DFT results

PBEsol run on amorphous SiO2 with 4.1 OH per nm², band of the O-H stretch of hydrogen-bonded OH bonded to Si (the lower in wavenumber of 2 such; one mode per cell) at the reacting site before the step O-H* + O-MoCl4* → (O)2MoCl3* + HCl (earlier: MoCl5 binds at O-H and loses Cl as HCl), 1.5 nm² cell (remark: one small patch, and a learned potential made the glass) finished: average interatomic distance in the bonds that stretch = 0.991 Å